Calculated properties

When Pb substituting for W (Pb_W) in 2H-tungsten(IV) sulfide [P63/mmc] (site fraction 1/8) is calculated with HSE06+D3(BJ) (remark: doubtful: it includes the strain energy of another functional's geometry), the substitutional energy is 7.63 eV.
We ran PET-OMAD-S (machine-learned potential) on Bi4 Cd1 K4 Sr3 [I-42m] and found that its polycrystalline transverse sound velocity is 1.193 km/s and its θD^el is 114.3 K.
We ran HSE06 on H6 Os1 Sr2(110) [Fm-3m] (film 10.7 angstroms in thickness) and found that its EA is 1.75 eV.
When the neutral Nb vacancy (V_Nb) in a sheet of Mo1 Nb1 Se4 (36-atom cell, chemical potentials of the pure elements) is calculated with r2SCAN+D3(BJ)-ATM, the formation enthalpy is 5.61 eV.